With HSE, we obtain for V_O + 2 H near the amorphous SiO$_{2}$/amorphous InGaZnO$_{4}$ interface, model 2 (distance from interface 2 into the amorphous InGaZnO$_{4}$: 1.3 Å) (remark: one site in one model; a metastable level; the glass itself may hold the carrier; the passivant doesn't stay bonded at the defect; this method missed its lab check) an E(+1/0) − E$_{V}$, with E$_{V}$ of amorphous InGaZnO$_{4}$ of 2.17 eV.